DFT results

A thin (001)-oriented layer of HfGe (ca. 10 Å thick, outermost germanium exchanged for lead) was studied in MS-B86bl, where its work function equals 3.8 eV.
Within PET-OMAD-S (machine-learned potential), the (010) facet of monoclinic Sr2NiGe2 in C2/m (8.6 Å thick film) is found to have a surface energy of 0.8 J/m2.
The (010) facet of monoclinic MgIn2 in Cm (10.0 Å thick film) was studied in r²SCAN, where its work function equals 3.7 eV.
Within HSE06, a neutral rhodium interstitial in triclinic LaRhAl11 in P-1 (simulation box of 26 atoms) is found to have a density of states within about 0.4 eV of the Fermi level of 0.299 states/eV per atom.
monoclinic HgP2 in Cm was studied in r2SCAN+SOC (remark: doubtful), where its hole mass (harmonic mean over directions) equals 1.857 m_e.
Within r2SCAN+D3(BJ), tetragonal Mg6LaSc in P4/mmm is found to have a density of states within about 0.4 eV of the Fermi level of 0.497 states/eV per atom.
Within MS-B86bl, a carbon-on-nitrogen substitution (next to 3 Al and 1 Mo) in trigonal MoAlN2 in P3m1 (dopant: C, 5.56%) (remark: doubtful: the cells may differ in a second way, such as a distortion that only some of them made, so their differences needn't come from the stated change) is found to have a density of states within about 0.4 eV of the Fermi level of 0.316 states/eV per atom.
Within OFR2, neutral antisite magnesium on the iridium sublattice in monoclinic MgIrO4 in P21/c (simulation box of 24 atoms) is found to have a density of states within about 0.4 eV of the Fermi level of 0.645 states/eV per atom.
Within r2SCAN+rVV10, a nickel-on-chromium substitution in tetragonal Zr2CrZn in P4/mmm (1/8 substitution) is found to have a substitution energy of -3.1 eV.
cubic MgIn5O8 in F-43m was studied in PBEsol, where its volume equals 14 Å³/atom.
The (001) facet of orthorhombic Pb3S2Se in Immm (12.7 Å thick film) was studied in SG4, where its ionization potential equals 4.4 eV.
Within HSE06, the (010) surface of Ag5Sn in Cmmm (18.1 Å film) (remark: doubtful: it includes the strain energy of another functional's geometry) is found to have a surface energy of 0.9 J/m2.